We ran transition-state theory on ωB97M-V//r²SCAN+rVV10 on the reaction O-H* + IiPr → O* and (IiPr·H)* (IiPr = 1,3-diisopropylimidazol-2-ylidene) on methylated a-SiO2 (SiOCH model) with 2.8 Si-CH3 and 1.4 OH per nm² (surface cell area 1.45 nm², p = 10 Pa) (remark: r2SCAN+rVV10 missed its lab check on sticking probabilities; no saddle was found; one patch of a glass that a learned potential made; the product can fall back, so it assumes a further step that takes 1 s; the slab may have a lower form) and found that its common logarithm of the net per-site reaction rate in s⁻¹ at 150 °C, competition from other reactions ignored is 2.2, its common logarithm of the net per-site reaction rate in s⁻¹ at 250 °C, competition from other reactions ignored is -1.1, its common logarithm of the net per-site reaction rate in s⁻¹ at 350 °C, competition from other reactions ignored is -3.3 and its common logarithm of the net per-site reaction rate in s⁻¹ at 450 °C, competition from other reactions ignored is -4.9.